Calculated properties

crystal & symmetry & system & theory & remark & result \\
\hline
amorphous indium gallium zinc oxide with an atomic ratio of In:Ga:Zn = 2:3:1 & - & O atom (bonded to 1 In and 2 Ga at 1.86 to 2.08 Å), no defects, quench #6 & LAK on r²SCAN geometries & such values missed their lab check; a learned potential made the glass & NQCC C_Q for ¹⁷O 5.10 MHz \\
SiH₃CH₃ on the Si-terminated (112) surface of tetragonal MoSi₂ bearing 6.5 CH₃ species per nm² & - & cell cross-section 1.24 nm^2 & rev-vdW-DF2 & the surface itself rearranges; the layer rearranges into a lower form than its reference; may include a further rebuilding of the surface & length of the C–H bond in the adsorbed state 1.10 Å; length of the C–Si bond in the adsorbed state 1.88 Å; d_max(Si-H) within the adsorbate 1.50 Å \\
abstraction reaction of Al(CH₃CH(CH₃)O)(CH₃)₂ with H in the gas phase, yielding Al(CH₃C(CH₃)O)(CH₃)₂ and H₂ & - & - & transition-state theory with Eckart tunneling on CCSD(T)//ωB97X-D3(BJ) & this method's rates of abstraction were about tenfold off measurements & log10 of the bimolecular rate constant in cm³/(molecule·s) at 100 °C (high-pressure limit) -15.0; log10 of the bimolecular rate constant in cm³/(molecule·s) at 200 °C (high-pressure limit) -14.2; log10 of the bimolecular rate constant in cm³/(molecule·s) at 300 °C (high-pressure limit) -13.6; log10 of the bimolecular rate constant in cm³/(molecule·s) at 400 °C (high-pressure limit) -13.2 \\
amorphous indium gallium zinc oxide with an atomic ratio of In:Ga:Zn = 3:1:1 & - & Zn atom (bonded to 4 O; 2.29 Å from the defect) at an O vacancy (charge 0; the missing O was bonded to 2 In and 2 Zn; nearest metals Zn at 1.5 Å, In at 1.9 Å, In at 2.3 Å, Zn at 2.3 Å and Zn at 3.5 Å) & HSE06 on r²SCAN geometries & such values missed their lab check; a learned potential made the glass; it may ionize in a larger cell & ⁶⁷Zn C_Q 26.5 MHz \\
amorphous HfO₂ with 6.7 OH groups per square nanometer & - & reaction O-H* + Ta(NtBu)(NEt2)3 → O-Ta(NtBu)(NEt2)2* + HNEt2 (first ligand exchange), periodic surface cell, 1.19 nm² & ωB97M-V//r²SCAN+rVV10 & r2SCAN+rVV10 missed its lab check on barriers; a barrierless path may exist; one patch of a glass that a learned potential made; other bonds change too & overall energy barrier including desorption (largest rise from any state to a later one) 0.82 eV \\
a bilayer of GaSe-type Ga2SSe (S-Ga-Ga-Se from the bottom) on SnS2 in AbC BaaB stacking & - & sites lettered from the bottom, anions in capitals, strained to a common lattice & r²SCAN+rVV10 & not checked against measurements & energy relative to AbC AccA stacking 2.34 meV per unit cell; vertical distance between the nearest atomic planes of adjacent layers 3.122 Å; potential step ΔV (upper minus lower vacuum) 220.4 mV; interlayer shear mode frequency in the rigid-layer approximation 16.3 cm⁻¹; layer-breathing mode (LBM) frequency for rigid layers 29.0 cm⁻¹; transferred electron density Δn (bottom layer → top layer) -0.29 ×10¹² cm⁻² \\
bare molybdenum (110) substrate & - & band of the C-H stretch of CH3 bonded to In and Mo (the lower in wavenumber of 2 such; one mode per cell) at the reacting site after the step InMe3 → InMe2* + Me*, supercell cross-section 1.1 nm² & r²SCAN+rVV10 & such values missed their lab check in r2SCAN+rVV10; the product may have lower forms & ω_harm 2550 cm⁻¹; ν_anh (Morse estimate) 2418 cm⁻¹; harmonic frequency with H replaced by D 1859 cm⁻¹ \\
Si(111) terminated with one Cl per outermost Si atom & - & etch step (*Si)2SiCl2 + H(g) → (*Si)SiHCl2 + *Si• (H• breaking the Si-Si back bond; once the site has reacted with 1 Cl2), 1.15 nm^2 surface supercell & HSE06-D3(BJ)//r²SCAN+rVV10 with a CCSD(T) cluster correction & not checked against measurements; an adsorbed atom starts beneath the surface; includes the strain of a crowded layer & reactant adsorption energy before reaction (negative means binding) -0.02 eV \\
gas-phase formation of WH₄(O) and SiH₃F from WH₃(O)F and SiH₄ via ligand exchange & - & - & CCSD(T)//ωB97X-D3(BJ) & not checked against measurements & H(products) − H(reactants) at 298 K 71.6 kJ mol⁻¹ \\
adsorbate-free W(100) & - & one impact of a neutral 8 eV He atom, incidence along the surface normal, lateral distance 1.87 Å to an W atom at the top and 0.60 Å to an W atom 1.5 Å below the top, slab temperature 0 K & RPBE molecular dynamics & not checked against measurements; the slab relaxed to another structure in this functional; one trajectory, not a mean & He projectile depth at deepest penetration (from the topmost host atom, positive downward) 0.28 Å; maximum energy imparted to any substrate atom 0.45 eV \\
complex between the products Rh(CH₂CHCH₂)₂(CH₃S) and CH₃CHCH₂ of the gas-phase Rh(CH₂CHCH₂)₃ + CH₃SH protolysis & - & spin singlet & ωB97X-D3(BJ) & - & H-C bond distance (bond that forms during the reaction) 1.10 Å; MBO of the H–C bond that forms in the reaction 0.96 \\
initially unpassivated 4H-SiC(112̄0) with 18.6 nm⁻² adsorbed H & - & removal of one surface atom as CH4(g), 1.07 nm^2 surface supercell & r²SCAN+rVV10 & not checked against measurements; a rebuilt layer, which a real surface needn't reach; an upper bound & energy required for removal at the least strongly held site found, any ligands being taken from the surface 3.68 eV \\
Al & Fm3̄m & unsupported Ø 2.41 nm nanowire with [111] axial orientation, made, 199-atom repeat unit & DFT (r2SCAN) & - & Fermi-level DOS per atom 0.365 states/(eV atom) \\
bare Co(0001) slab & - & surface Co atom (bonded to 9 Co, and to In of the adsorbate; level with the adsorbate-free surface's top heavy atom; one of 2 alike) beside the adsorbed product of the step InMe3 → InMe2* + Me*, θ = 1.19 nm⁻² & r²SCAN+rVV10 & the product may have lower forms & d_min(Co–Co) 2.39 Å; d_max(Co–Co) 2.49 Å; length of the Co-In bond to the adsorbed species 2.64 Å \\
C₂H₆ on the (101) face of Al/Cu-terminated θ-CuAl₂ & - & - & rev-vdW-DF2 & this method missed its lab check & E_ad (negative = bound) -0.20 eV; E_f (vs. CH₄(g), H₂(g)) 0.51 eV \\
TiAl intermetallic & P4/mmm & CuAu-type (L1_0) structure, tension along [001] under constant 2 GPa triaxial (hydrostatic) tension, other stress components relaxed, stress and strain taken from the hydrostatic reference & DFT (r2SCAN) & past the first instability in r2SCAN & transverse strain along [100] at 35% tensile strain -5.1 %; transverse strain along [100] at 37.5% tensile strain -5.2 %; transverse strain along [100] at 40% tensile strain -5.3 %; transverse strain along [100] at 42.5% tensile strain -5.4 % \\
Al₃Sc intermetallic & Pm3̄m & Sb dissolved, chemical potentials bounded by the elemental phases or spontaneous vacancy formation, competing compounds not considered & optB86b-vdW on r²SCAN geometries & the same calculation in r2SCAN missed its lab check & equilibrium activation energy for diffusion by the Al vacancy mechanism, relative to its most stable site (Al-rich limit) 2.07 eV; activation energy for Al-vacancy-mediated diffusion at equilibrium under Sc-rich conditions, referenced to the most stable site 1.43 eV \\
alpha-Al2O3 & R-3c & Zn on Al's site next to Zn on Al's site, in its lowest form at each charge & DFT (r2SCAN) & the supercell may bias an open shell's anisotropy; not checked against measurements & lowest principal value of the force dipole tensor at defect charge q = 0 (positive when it dilates the crystal) 11.7 eV; intermediate eigenvalue of the elastic dipole tensor in charge state 0 (positive for lattice expansion) 14.3 eV; largest principal value of the elastic dipole tensor in charge state 0 (positive for lattice expansion) 15.0 eV \\
tetragonal P42/nmc HfO₂ with Sc and V substituting 9.38% and 9.38% of the cations, respectively & - & no applied stress, one SQS realization with cell contents Hf₂₆Sc₃V₃O₆₄ & DFT (LDA) & not checked against measurements; the tetragonal cell is distorted, and is tetragonal only on average; the cell is held, and may deform if free & average high-frequency dielectric constant ε_∞ 5.47 \\
amorphous indium gallium zinc oxide with an atomic ratio of In:Ga:Zn = 1:1:2 & - & O atom (bonded to 2 Ga and 1 Zn; 2.93 Å from the defect) at an O vacancy holding one H (charge +1; as H on metal; the missing O was bonded to 1 In, 1 Ga and 2 Zn; nearest metals Ga at 1.8 Å, Zn at 2.2 Å, In at 2.5 Å, Zn at 2.9 Å and Ga at 3.2 Å) & DFT (r2SCAN) & not checked against measurements; a learned potential made the glass; without the cell's charged background, about 0.2 eV higher per unit of positive charge; with the core hole its sign may differ & O 1s binding energy shift without final-state effects, relative to the O average in the defect-free film 0.05 eV; O 1s BE shift (initial state only, same atom, defective minus pristine) -0.01 eV \\
HfZrO4 & P-1 & Ag on Zr's site, an ordered alloy & DFT (r2SCAN) & - & shortest Ag–O bond length, q = +1 1.98 Å; magnitude of the Ag displacement from its lattice site for defect charge +1 0.63 Å; shortest Ag–O bond length, q = -3 2.26 Å; magnitude of the Ag displacement from its lattice site for defect charge -3 0.09 Å \\
niobium boride (NbB₂) & P6/mmm & oxygen trapped by the boron vacancy, O at a site neighboring 1 B & DFT (r2SCAN) & the real crystal is probably full of vacancies, unlike this ideal one & nearest O–B separation 1.38 Å; distance from O to the nearest ideal B lattice site (vacant) 0.79 Å \\
clean Ni(100) surface with adsorbed methanol & - & not dissociated, surface concentration 1.04E14 cm-2 & RPBE & - & shortest bond from adsorbate O to surface Ni 2.19 Å \\
Al₂MgO₄ spinel & Fd3̄m & Taᵢ center, chemical potentials referenced to the elemental phases & hybrid DFT (HSE06) & a lower state may be missing; an unsure finite-size correction; a hybrid suits this metal reservoir poorly; not checked against measurements & charge-state +5 formation energy (E_F at the VB maximum) -10.74 eV \\